Calculated properties

HSE run on HfV3O8 (Pc), temperature: 300 finished: share of the heat-carrying phonons' scattering that is by four-phonon collisions at 300 K by the Boltzmann equation in HSE06 = 5.2 %, free path beyond which half of the heat is carried at 300 K by the Boltzmann equation in HSE06 = 27.6 nm
HSE run on PtCo₄TiHf₄CaSb₆ (P3m1, trigonal), temperature: 300 finished: share of the heat-carrying phonons' scattering that is by four-phonon collisions at 300 K by the Boltzmann equation in HSE06 = 2.7 %, free path beyond which half of the heat is carried at 300 K by the Boltzmann equation in HSE06 = 54.8 nm
HSE run on Mo₃Al₄Mn₂BeMgO₁₆ (P3m1, trigonal), temperature: 300 finished: share of the heat-carrying phonons' scattering that is by four-phonon collisions at 300 K by the Boltzmann equation in HSE06 = 3.0 %, free path beyond which half of the heat is carried at 300 K by the Boltzmann equation in HSE06 = 108.7 nm
HSE run on chromium(II) fluoride (P4₂/mnm, tetragonal), temperature: 300 finished: share of the heat-carrying phonons' scattering that is by four-phonon collisions at 300 K by the Boltzmann equation in HSE06 = 31.1 %, free path beyond which half of the heat is carried at 300 K by the Boltzmann equation in HSE06 = 12.6 nm
HSE run on Pt₂ZnCu₅O₈ (Immm, orthorhombic), temperature: 300 finished: share of the heat-carrying phonons' scattering that is by four-phonon collisions at 300 K by the Boltzmann equation in HSE06 = 14.2 %, free path beyond which half of the heat is carried at 300 K by the Boltzmann equation in HSE06 = 80.3 nm
HSE run on barium monoferrite (P2₁, monoclinic), temperature: 300 finished: share of the heat-carrying phonons' scattering that is by four-phonon collisions at 300 K by the Boltzmann equation in HSE06 = 16.6 %, free path beyond which half of the heat is carried at 300 K by the Boltzmann equation in HSE06 = 21.4 nm
HSE run on LuVB₂O₆ (R3̄, rhombohedral), temperature: 300 finished: share of the heat-carrying phonons' scattering that is by four-phonon collisions at 300 K by the Boltzmann equation in HSE06 = 3.9 %, free path beyond which half of the heat is carried at 300 K by the Boltzmann equation in HSE06 = 78.2 nm
HSE run on Ir₂Sr₃O₈ (P6̄, hexagonal), temperature: 300 finished: share of the heat-carrying phonons' scattering that is by four-phonon collisions at 300 K by the Boltzmann equation in HSE06 = 3.8 %, free path beyond which half of the heat is carried at 300 K by the Boltzmann equation in HSE06 = 42.9 nm